Computed values

PBEsol predicts that a substitutional selenium impurity at the bromine site (Se(Br)) (3-fold site) in orthorhombic BaBr2 (1-in-16 replacement) has a substitution energy of 2.7 eV.
r²SCAN gives a substitutional silicon impurity at the antimony site (Si(Sb)) (site 1 of 2) in ordered Ga0.2Al0.8As0.6Sb0.4 [Cm, no. 8] (1-in-6 replacement) a substitution energy of 1.0 eV.
SevenNet-l3i5 (machine-learned potential) gives a substitutional oxygen impurity at the nitrogen site (O(N)) (site 1 of 2) in beta-Si3N4 (1-in-16 replacement) a substitution energy of -0.7 eV.
PBE predicts that a substitutional copper impurity at the palladium site (Cu(Pd)) in PdCd3 [Pm-3m, no. 221] (1-in-8 replacement) (remark: doubtful: it includes the strain energy of another functional's geometry) has a substitution energy of 1.1 eV.
PBEsol gives a substitutional gallium impurity at the aluminum site (Ga(Al)) (site 4 of 5) in ordered In0.375Al0.625P [Cm, no. 8] (1-in-10 replacement) a substitution energy of 0.4 eV.
PBE gives a substitutional nickel dopant (Ni(Ru)) in Ru [Fm-3m, no. 225] (1-in-27 replacement) a substitution energy of 0.1 eV.
SevenNet-l3i5+D3(BJ) (machine-learned potential) gives a substitutional tin impurity at the phosphorus site (Sn(P)) in Pd3P2S8 [P-3m1, no. 164] (1-in-4 replacement) a substitution energy of 0.8 eV.
PBE+D3 gives a substitutional indium impurity at the mercury site (In(Hg)) (next to 4 Te) in ordered Cd0.5Hg0.5Se0.25Te0.75 [R3m, no. 160] (1-in-8 replacement) (remark: doubtful: it includes the strain energy of another functional's geometry) a substitution energy of -0.4 eV.